Calculations on PtNi₃Si₄ in Cmc2₁ with rSCAN yield a V/N of 13 Å³/atom.